Simulation summary

Calculations on the (210) surface plane of Cu2In2Te3S [C2] with r²SCAN+rVV10 yield an E_surf of 0.5 J/m^2.

With DFT (r2SCAN), we obtain for the (20-1) surface plane of CuHg2GaS4 [Cm] an E_surf of 0.3 J/m^2.

With DFT (r2SCAN), we obtain for the (10-10) surface of NaBa3Ru2O9 [P63/mmc] an E_surf of 0.8 J/m^2.

Calculations on the (11-2) surface plane of AgGa(SO4)2 [C2/m] with DFT (r2SCAN) yield an E_surf of 0.4 J/m^2.

With DFT (r2SCAN), we obtain for the (107) surface plane of Mg4Ag3 [I4/mmm] an E_surf of 0.9 J/m^2.

With r²SCAN+rVV10, we obtain for the (20-1) surface plane of AgZnGaS3 [Cm] an E_surf of 0.7 J/m^2.

Calculations on the (111) surface of Au2HfIn [Fm-3m] with DFT (PBEsol) yield an E_surf of 1.1 J/m^2.

With DFT (r2SCAN), we obtain for the (001) surface plane of CuGa3As2Te2 [P-4m2] an E_surf of 0.4 J/m^2.

Calculations on the (332) surface of V2B [I4/m] with DFT (r2SCAN) yield an E_surf of 3.6 J/m^2.

Calculations on the (10-17) surface plane of ilmenite-type manganese titanate with DFT (r2SCAN) yield an E_surf of 0.9 J/m^2.

With r²SCAN+rVV10, we obtain for the (110) surface of CaCd3Se4 [I-42m] (remark: perhaps lowered by a distortion) an E_surf of 0.6 J/m^2.

With r²SCAN+rVV10, we obtain for the (100) surface plane of La5IrIn2 [Pbam] an E_surf of 0.9 J/m^2.